DFT results

## quartz (silicon dioxide) (P3221), complex of a native O interstitial and a Hf-for-Si substitution (O_i–Hf_Si), lowest-energy structure taken separately for each charge
DFT-HSE06 results
remark: depends on the cell's size; not checked against measurements
formation energy relative to the unstrained crystal at -1.5% hydrostatic volume strain, charge -2, Fermi energy at the valence band edge: 150 meV
formation energy relative to the unstrained crystal at +1.5% hydrostatic volume strain, charge -2, Fermi energy at the valence band edge: -147 meV
formation energy at -2% (001) biaxial strain relative to the unstrained crystal, charge state -2, Fermi level at the valence band maximum: 514 meV
formation energy at +2% (001) biaxial strain relative to the unstrained crystal, charge state -2, Fermi level at the valence band maximum: -527 meV
formation energy at -1% strain under [100] uniaxial stress relative to the unstrained crystal, charge state -2, energetically most favourable orientation, Fermi level at the valence band maximum: 104 meV
formation energy at +1% strain under [100] uniaxial stress relative to the unstrained crystal, charge state -2, energetically most favourable orientation, Fermi level at the valence band maximum: -172 meV

## alpha-aluminium oxide (R-3c), complex of an Y-for-Al substitution and a Mg-for-Al substitution (YAl–MgAl), lowest-energy structure taken separately for each charge
DFT-HSE06 results
remark: the supercell may bias an open shell's anisotropy; not checked against measurements
formation energy relative to the unstrained crystal at -1.5% hydrostatic volume strain, charge +1, Fermi energy at the valence band edge: 461 meV
formation energy relative to the unstrained crystal at +1.5% hydrostatic volume strain, charge +1, Fermi energy at the valence band edge: -458 meV
formation energy at -2% (001) biaxial strain relative to the unstrained crystal, charge state +1, Fermi level at the valence band maximum: 1215 meV
formation energy at +2% (001) biaxial strain relative to the unstrained crystal, charge state +1, Fermi level at the valence band maximum: -1016 meV
formation energy at -1% strain under [100] uniaxial stress relative to the unstrained crystal, charge state +1, energetically most favourable orientation, Fermi level at the valence band maximum: 180 meV
formation energy at +1% strain under [100] uniaxial stress relative to the unstrained crystal, charge state +1, energetically most favourable orientation, Fermi level at the valence band maximum: -222 meV

## hexagonal germanium oxide, complex of a N-for-O substitution and a Hf-for-Ge substitution (NO–HfGe), lowest-energy structure taken separately for each charge
DFT-HSE06 results
remark: the pair may not be bound; the supercell may bias an open shell's anisotropy; not checked against measurements
hydrostatic strain-induced shift in formation energy for charge state q = 0 at ΔV/V = -1.5%: 73 meV
hydrostatic strain-induced shift in formation energy for charge state q = 0 at ΔV/V = +1.5%: -75 meV
formation enthalpy change of the defect in charge state 0 with -2% equibiaxial strain in the (001) plane: 149 meV
formation enthalpy change of the defect in charge state 0 with +2% equibiaxial strain in the (001) plane: -158 meV
change in defect formation energy at -1% strain under uniaxial stress along [100] for charge state 0, most favorable orientation: -9 meV
change in defect formation energy at +1% strain under uniaxial stress along [100] for charge state 0, most favorable orientation: -55 meV

## β-silicon nitride (P63/m), complex of a Mg-for-Si substitution and a C-for-N substitution (MgSi–CN), lowest-energy structure taken separately for each charge
DFT-HSE06 results
remark: not checked against measurements
formation energy relative to the unstrained crystal at -1.5% hydrostatic volume strain, charge -1, Fermi energy at the valence band edge: 227 meV
formation energy relative to the unstrained crystal at +1.5% hydrostatic volume strain, charge -1, Fermi energy at the valence band edge: -234 meV
formation energy at -2% (001) biaxial strain relative to the unstrained crystal, charge state -1, Fermi level at the valence band maximum: 661 meV
formation energy at +2% (001) biaxial strain relative to the unstrained crystal, charge state -1, Fermi level at the valence band maximum: -801 meV
formation energy at -1% strain under [100] uniaxial stress relative to the unstrained crystal, charge state -1, energetically most favourable orientation, Fermi level at the valence band maximum: 46 meV
formation energy at +1% strain under [100] uniaxial stress relative to the unstrained crystal, charge state -1, energetically most favourable orientation, Fermi level at the valence band maximum: -152 meV

## wurtzite aluminum nitride (P63mc), complex of a Ca-for-Al substitution and a Be-for-Al substitution (CaAl–BeAl), lowest-energy structure taken separately for each charge
DFT-HSE06 results
remark: not checked against measurements
formation energy relative to the unstrained crystal at -1.5% hydrostatic volume strain, charge -1, Fermi energy at the valence band edge: 143 meV
formation energy relative to the unstrained crystal at +1.5% hydrostatic volume strain, charge -1, Fermi energy at the valence band edge: -147 meV
formation energy at -2% (001) biaxial strain relative to the unstrained crystal, charge state -1, Fermi level at the valence band maximum: 474 meV
formation energy at +2% (001) biaxial strain relative to the unstrained crystal, charge state -1, Fermi level at the valence band maximum: -559 meV
formation energy at -1% strain under [100] uniaxial stress relative to the unstrained crystal, charge state -1, energetically most favourable orientation, Fermi level at the valence band maximum: 78 meV
formation energy at +1% strain under [100] uniaxial stress relative to the unstrained crystal, charge state -1, energetically most favourable orientation, Fermi level at the valence band maximum: -116 meV

## wurtzite ZnO (P63mc), Cu on Zn's site next to Na on Zn's site, in its lowest form at each charge
DFT-HSE06 results
remark: not checked against measurements
formation energy relative to the unstrained crystal at -1.5% hydrostatic volume strain, charge -1, Fermi energy at the valence band edge: 59 meV
formation energy relative to the unstrained crystal at +1.5% hydrostatic volume strain, charge -1, Fermi energy at the valence band edge: -63 meV
formation energy at -2% (001) biaxial strain relative to the unstrained crystal, charge state -1, Fermi level at the valence band maximum: 62 meV
formation energy at +2% (001) biaxial strain relative to the unstrained crystal, charge state -1, Fermi level at the valence band maximum: -136 meV
formation energy at -1% strain under [100] uniaxial stress relative to the unstrained crystal, charge state -1, energetically most favourable orientation, Fermi level at the valence band maximum: -9 meV
formation energy at +1% strain under [100] uniaxial stress relative to the unstrained crystal, charge state -1, energetically most favourable orientation, Fermi level at the valence band maximum: -40 meV

## diamond cubic silicon (Fd-3m), complex of a substitutional B dopant and a substitutional Au dopant (BSi–AuSi), lowest-energy structure taken separately for each charge
DFT-HSE06 results
remark: the spin is unsure; the pair may not be bound
formation energy relative to the unstrained crystal at -1.5% hydrostatic volume strain, charge -1, Fermi energy at the valence band edge: -128 meV
formation energy relative to the unstrained crystal at +1.5% hydrostatic volume strain, charge -1, Fermi energy at the valence band edge: 120 meV
E_f(ε) − E_f(0) for charge state q = -1 with EF at the VBM, biaxial strain ε = +2% in the (001) plane, most favorable orientation: 13 meV
formation energy at -1% strain under [110] uniaxial stress relative to the unstrained crystal, charge state -1, energetically most favourable orientation, Fermi level at the valence band maximum: -134 meV
formation energy at +1% strain under [110] uniaxial stress relative to the unstrained crystal, charge state -1, energetically most favourable orientation, Fermi level at the valence band maximum: -3 meV

## β-Ga2O3 (C2/m), S on O's site next to S on O's site, in its lowest form at each charge
DFT-HSE06 results
remark: not checked against measurements
formation energy relative to the unstrained crystal at -1.5% hydrostatic volume strain, charge +2, Fermi energy at the valence band edge: 331 meV
formation energy relative to the unstrained crystal at +1.5% hydrostatic volume strain, charge +2, Fermi energy at the valence band edge: -326 meV
formation energy at -2% (001) biaxial strain relative to the unstrained crystal, charge state +2, Fermi level at the valence band maximum: 382 meV
formation energy at +2% (001) biaxial strain relative to the unstrained crystal, charge state +2, Fermi level at the valence band maximum: -162 meV
formation energy relative to the unstrained crystal at -1% strain under [100] uniaxial stress, charge +2, Fermi energy at the valence band edge: -7 meV
formation energy relative to the unstrained crystal at +1% strain under [100] uniaxial stress, charge +2, Fermi energy at the valence band edge: 10 meV

## wurtzite BeO (P63mc), B on Be's site next to Li on Be's site, in its lowest form at each charge
DFT-HSE06 results
remark: the pair may not be bound; not checked against measurements
formation energy relative to the unstrained crystal at -1.5% hydrostatic volume strain, charge -2, Fermi energy at the valence band edge: 241 meV
formation energy relative to the unstrained crystal at +1.5% hydrostatic volume strain, charge -2, Fermi energy at the valence band edge: -243 meV
formation energy at -2% (001) biaxial strain relative to the unstrained crystal, charge state -2, Fermi level at the valence band maximum: 532 meV
formation energy at +2% (001) biaxial strain relative to the unstrained crystal, charge state -2, Fermi level at the valence band maximum: -820 meV
formation energy at -1% strain under [100] uniaxial stress relative to the unstrained crystal, charge state -2, energetically most favourable orientation, Fermi level at the valence band maximum: 53 meV
formation energy at +1% strain under [100] uniaxial stress relative to the unstrained crystal, charge state -2, energetically most favourable orientation, Fermi level at the valence band maximum: -194 meV

## hexagonal La2O3 (P-3m1), Y on La's site next to Y on La's site, in its lowest form at each charge
DFT-HSE06 results
remark: the supercell may bias an open shell's anisotropy; not checked against measurements
formation energy relative to the unstrained crystal at -1.5% hydrostatic volume strain, charge +1, Fermi energy at the valence band edge: -117 meV
formation energy relative to the unstrained crystal at +1.5% hydrostatic volume strain, charge +1, Fermi energy at the valence band edge: 98 meV
formation energy at -2% (001) biaxial strain relative to the unstrained crystal, charge state +1, Fermi level at the valence band maximum: -191 meV
formation energy at +2% (001) biaxial strain relative to the unstrained crystal, charge state +1, Fermi level at the valence band maximum: 225 meV
formation energy at -1% strain under [100] uniaxial stress relative to the unstrained crystal, charge state +1, energetically most favourable orientation, Fermi level at the valence band maximum: 10 meV
formation energy at +1% strain under [100] uniaxial stress relative to the unstrained crystal, charge state +1, energetically most favourable orientation, Fermi level at the valence band maximum: 20 meV

## ordered Hf0.5Zr0.5O2 (Pc), complex of an Y-for-Hf substitution and a C-for-O substitution (YHf–CO), chemically ordered alloy, most stable configuration at every charge state
DFT-HSE06 results
remark: the pair may not be bound; the supercell may bias an open shell's anisotropy; not checked against measurements
formation energy relative to the unstrained crystal at -1.5% hydrostatic volume strain, charge -2, Fermi energy at the valence band edge: 283 meV
formation energy relative to the unstrained crystal at +1.5% hydrostatic volume strain, charge -2, Fermi energy at the valence band edge: -264 meV
formation energy at -2% (001) biaxial strain relative to the unstrained crystal, charge state -2, Fermi level at the valence band maximum: 436 meV
formation energy at +2% (001) biaxial strain relative to the unstrained crystal, charge state -2, Fermi level at the valence band maximum: -455 meV
formation energy relative to the unstrained crystal at -1% strain under [100] uniaxial stress, charge -2, Fermi energy at the valence band edge: 31 meV
formation energy relative to the unstrained crystal at +1% strain under [100] uniaxial stress, charge -2, Fermi energy at the valence band edge: -31 meV

## 4H-silicon carbide, complex of a native C interstitial and a native C interstitial (C_i–C_i), lowest-energy structure taken separately for each charge
DFT-HSE06 results
remark: not checked against measurements
formation energy relative to the unstrained crystal at -1.5% hydrostatic volume strain, charge +1, Fermi energy at the valence band edge: 445 meV
formation energy relative to the unstrained crystal at +1.5% hydrostatic volume strain, charge +1, Fermi energy at the valence band edge: -431 meV
formation energy at -2% (001) biaxial strain relative to the unstrained crystal, charge state +1, Fermi level at the valence band maximum: 1597 meV
formation energy at +2% (001) biaxial strain relative to the unstrained crystal, charge state +1, Fermi level at the valence band maximum: -1342 meV
formation energy at -1% strain under [100] uniaxial stress relative to the unstrained crystal, charge state +1, energetically most favourable orientation, Fermi level at the valence band maximum: 113 meV
formation energy at +1% strain under [100] uniaxial stress relative to the unstrained crystal, charge state +1, energetically most favourable orientation, Fermi level at the valence band maximum: -377 meV